Simulation summary

1. Hg2IrF8 in C2/m: r2SCAN Ir quadrupolar coupling constant CQ (absolute value) 821 MHz, highest-frequency Ir NQR line 426 MHz
2. PtAgAu in C2/m: r2SCAN Au quadrupolar coupling constant CQ (absolute value) 87.3 MHz, highest-frequency Au NQR line 44.7 MHz
3. AuNiRhSc in Pmmm: r2SCAN Au quadrupolar coupling constant CQ (absolute value) 163 MHz, highest-frequency Au NQR line 87.5 MHz
4. AuCaLa2 in P4mm: r2SCAN Au quadrupolar coupling constant CQ (absolute value) 118 MHz, highest-frequency Au NQR line 59.0 MHz
5. AuGa2Zr2 in P4/mbm: r2SCAN Au quadrupolar coupling constant CQ (absolute value) 83.3 MHz, highest-frequency Au NQR line 41.6 MHz
6. Ba2SrZn2Ga2 in R-3m: r2SCAN+rVV10 Sr quadrupolar coupling constant CQ (absolute value) 1.80 MHz, highest-frequency Sr NQR line 0.300 MHz
7. IrNi6V2 in C2/m: r2SCAN Ir quadrupolar coupling constant CQ (absolute value) 420 MHz, highest-frequency Ir NQR line 212 MHz
8. Ir2Sn2Sr in I4/mmm: r2SCAN Ir quadrupolar coupling constant CQ (absolute value) 120 MHz, highest-frequency Ir NQR line 59.8 MHz
9. HfPt2Ru in P4/mmm: r2SCAN Ru quadrupolar coupling constant CQ (absolute value) 35.2 MHz, highest-frequency Ru NQR line 10.6 MHz, Vzz(Pt) 6.52 ×10²¹ V/m², EFG asymmetry parameter η at the Pt site 0.10
10. CaPd6Au2 in P42/mnm: r2SCAN Au quadrupolar coupling constant CQ (absolute value) 108 MHz, highest-frequency Au NQR line 54.7 MHz
11. CsF6HgIn in Imma: r2SCAN Hg quadrupolar coupling constant CQ (absolute value) 214 MHz, highest-frequency Hg NQR line 112 MHz
12. AuLiO2 in I4122: r2SCAN Au quadrupolar coupling constant CQ (absolute value) 338 MHz, highest-frequency Au NQR line 173 MHz
13. MgIr3B2 in P6/mmm: r2SCAN Ir quadrupolar coupling constant CQ (absolute value) 248 MHz, highest-frequency Ir NQR line 127 MHz, Vzz(B) 0.10 ×10²¹ V/m², B quadrupolar coupling constant CQ (absolute value) 0.095 MHz, highest-frequency B NQR line 0.048 MHz
14. Br8HgRb6 in R-3: r2SCAN+rVV10 Hg quadrupolar coupling constant CQ (absolute value) 1.03 MHz, highest-frequency Hg NQR line 0.515 MHz
15. AuNi2Ta in I-4m2: r2SCAN Au quadrupolar coupling constant CQ (absolute value) 116 MHz, highest-frequency Au NQR line 57.8 MHz
16. AuCoNbZn in P4mm: r2SCAN Co quadrupolar coupling constant CQ (absolute value) 5.95 MHz, highest-frequency Co NQR line 1.27 MHz, Vzz(Au) -11.3 ×10²¹ V/m², EFG asymmetry parameter η at the Au site 0.00, Au quadrupolar coupling constant CQ (absolute value) 150 MHz, highest-frequency Au NQR line 74.8 MHz